DFT results

Compound  Symmetry  System  Theory  Remark  Result
ferroelectric lithium tantalate  R3c  W_{Ta}, 1/8 substitution  RPBE  doubtful  net spin moment of the cell 0.333 μB; largest spin moment on one atom 0.112 μB
zirconium dioxide (ZrO₂)  C2/m  Y_{Zr} (site 2 of 2), 25% Y doping  PBEsol  -  net spin moment of the cell 1 μB; largest spin moment on one atom 0.162 μB
defect chalcopyrite zinc thiogallate  -  neutral V_{Ga} (site 2 of 2), supercell of 35 atoms  r2SCAN  -  net spin moment of the cell 3 μB; largest spin moment on one atom 0.371 μB
Al1 In2 N3  P3m1  neutral V_{In} (site 3 of 4), supercell of 36 atoms  PBEsol+D3  doubtful: the moment doesn't fit the electron count, so bands are partly filled on this k-mesh  net spin moment of the cell 2.797 μB; largest spin moment on one atom 0.744 μB
anatase-type tin dioxide  -  P_{O}, 1/20 substitution  mBJ  -  net spin moment of the cell 1 μB; largest spin moment on one atom 0.476 μB
K1 O3 Pd2  R3̄m  Sr_{K}, 1/8 substitution  r2SCAN+rVV10  -  net spin moment of the cell 1 μB; largest spin moment on one atom 0.194 μB
sulfur (S)  P3₁21  Bi_{S}, 1/27 substitution  vdW-DF-cx  -  net spin moment of the cell 1 μB; largest spin moment on one atom 0.725 μB
PbSiC2  P3m1  neutral Li interstitial, 36-atom cell  PBE+D3  doubtful  net spin moment of the cell 0.000 μB; largest spin moment on one atom 0.000 μB
STO (SrTiO₃)  R3m  vanadium atom occupying a Ti lattice site, 25% V doping  PBEsol  doubtful: the moment doesn't fit the electron count, so bands are partly filled on this k-mesh  net spin moment of the cell 0.725 μB; largest spin moment on one atom 0.409 μB
antifluorite Li2S  Fm-3m  neutral H interstitial, 48-atom cell  optB88-vdW  -  net spin moment of the cell 1 μB
As2 Ga2 In3 P3  Cm  neutral V_{In} (next to 4 P), supercell of 30 atoms  HSE06  -  net spin moment of the cell 1 μB; largest spin moment on one atom 0.285 μB
F2 H2 K1 Rb3  I4/mmm  neutral V_{F}, supercell of 32 atoms  r2SCAN+D3(BJ)-ATM  -  net spin moment of the cell 1 μB; largest spin moment on one atom 0.017 μB
CuAu-I GaAlAs₂  -  neutral Ga_{As}, supercell of 32 atoms  LDA  doubtful  net spin moment of the cell 0.121 μB; largest spin moment on one atom 0.016 μB
Cd1 Cu1 F4  I4/mcm  Cr_{Cu}, 1/4 substitution  PBE+U  -  net spin moment of the cell 7 μB; largest spin moment on one atom 3.791 μB
AgBiMo2O8  I-4  neutral Cu interstitial, 24-atom cell  r2SCAN  doubtful  net spin moment of the cell 1 μB
As1 K1 Na2 O4  I4̄2m  Sn_{As}, 1/4 substitution  r2SCAN  -  net spin moment of the cell 1 μB; largest spin moment on one atom 0.200 μB
In1 O7 Sc1 Si2  C2  neutral Inᵢ, supercell of 33 atoms  LDA  -  net spin moment of the cell 0.999 μB; largest spin moment on one atom 0.264 μB
Al1 As1 Ga1 Sb1  R3m  neutral As_{Ga}, biaxial ε∥ = +0.8%, (0001) plane in the ordered lattice's basis, cell size 28 atoms  LDA  doubtful  net spin moment of the cell 0.000 μB
Al4 As1 P3  R3m  neutral Asᵢ, supercell of 48 atoms  PBEsol  -  net spin moment of the cell 1 μB; largest spin moment on one atom 0.228 μB
Mo2 S1 Te3  Imm2  Bi_{Te} (site 3 of 3), 16.7% Bi doping  r2SCAN+rVV10  doubtful  net spin moment of the cell 0.445 μB; largest spin moment on one atom 0.340 μB
SnGe2SiO8  Imm2  neutral Ge vacancy (site 2 of 2), 36-atom cell  PBEsol  -  net spin moment of the cell 3.925 μB; largest spin moment on one atom 0.683 μB
Ga4 S1 Te3  P1  Fe_{Ga} (site 4 of 4), 1/16 substitution  PBEsol  doubtful: the moment doesn't fit the electron count, so bands are partly filled on this k-mesh  net spin moment of the cell 4.35 μB; largest spin moment on one atom 3.098 μB
Hf2 S6 Ti1  P3̄m1  In_{Hf}, 12.5% In doping  r2SCAN  doubtful  net spin moment of the cell 0.002 μB; largest spin moment on one atom 0.000 μB
Ge3 N8 Si3  P6̄  neutral V_{Si}, supercell of 28 atoms  r2SCAN  -  net spin moment of the cell 4 μB
Cd4S3Se  P3m1  As substituting for S (site 3 of 3), 1 in 12  PBEsol  doubtful: the moment doesn't fit the electron count, so bands are partly filled on this k-mesh  net spin moment of the cell 0.557 μB; largest spin moment on one atom 0.127 μB
Al2 As1 P1  P3m1  neutral V_{As}, supercell of 36 atoms  AM05  doubtful: the moment doesn't fit the electron count, so bands are partly filled on this k-mesh  net spin moment of the cell 0.779 μB; largest spin moment on one atom 0.033 μB
rock-salt PbSe  Fm-3m  neutral Pb vacancy, 32-atom cell  PBE0  doubtful  net spin moment of the cell 2 μB
Mg3Zn4O7  R3m  neutral Mg vacancy (site 2 of 3), 42-atom cell  PBEsol  doubtful: the moment doesn't fit the electron count, so bands are partly filled on this k-mesh  net spin moment of the cell 1.682 μB; largest spin moment on one atom 0.365 μB
Hf3 O8 Ti1  I4̄2m  neutral V_{Hf} (8-fold site), supercell of 24 atoms  PBE  -  net spin moment of the cell 4 μB; largest spin moment on one atom 0.351 μB
calcite-type scandium borate  R3̄c  N_{O}, 16.7% N doping  r2SCAN  -  net spin moment of the cell 1 μB
tantala (Ta₂O₅)  Pmmn  N_{O} (site 3 of 3), 10% N doping  rSCAN  doubtful  net spin moment of the cell 1 μB; largest spin moment on one atom 0.546 μB
Nb1 O5 Ta1  P2/m  As_{O} (site 5 of 6), 10% As doping  r2SCAN  doubtful  net spin moment of the cell 0.143 μB; largest spin moment on one atom 0.058 μB